Computed values

crystal & space group & theory & remark & formation energy from the elements [eV atom⁻¹] \\
\hline
RbScS2 & R3m & revTPSS & doubtful: it includes the strain energy of another functional's geometry & -1.80 \\